CaCd2P2 (space group P-3m1)
functional: AFQMC on cohesion (against r2SCAN+rVV10)
AFQMC correction to the cohesive energy: -0.29 eV per atom

ZrSiO4 (space group I41/amd)
functional: AFQMC on cohesion (against r2SCAN)
AFQMC correction to the cohesive energy: 0.08 eV per atom

SrTe₂ (space group I4/mcm)
functional: AFQMC on cohesion (against r2SCAN)
AFQMC correction to the cohesive energy: 0.02 eV per atom

SnPbTe₂ (space group P4/mmm)
functional: AFQMC on cohesion (against r2SCAN+rVV10)
AFQMC correction to the cohesive energy: -0.05 eV per atom

Ga2AlPSe3 (space group Cm)
functional: AFQMC on cohesion (against r2SCAN+rVV10)
AFQMC correction to the cohesive energy: -0.06 eV per atom

MgSiAsP (space group I2₁2₁2₁)
functional: AFQMC on cohesion (against r2SCAN)
AFQMC correction to the cohesive energy: 0.02 eV per atom

RbAlO2 (space group Fd-3m)
functional: AFQMC on cohesion (against r2SCAN)
AFQMC correction to the cohesive energy: 0.01 eV per atom

Mg2SnGeN4 (space group Pmn21)
functional: AFQMC on cohesion (against r2SCAN)
AFQMC correction to the cohesive energy: 0.06 eV per atom

beta-MoZnO₄
functional: AFQMC on cohesion (against r2SCAN)
AFQMC correction to the cohesive energy: -0.02 eV per atom

MgLi₂Br₄ (space group Cmmm)
functional: AFQMC on cohesion (against r2SCAN+rVV10)
AFQMC correction to the cohesive energy: -0.01 eV per atom

NiAs-type BaO (space group P63/mmc)
functional: AFQMC on cohesion (against r2SCAN)
AFQMC correction to the cohesive energy: -0.10 eV per atom

SiF₄ (space group F4̄3m)
functional: AFQMC on cohesion (against r2SCAN)
AFQMC correction to the cohesive energy: 0.02 eV per atom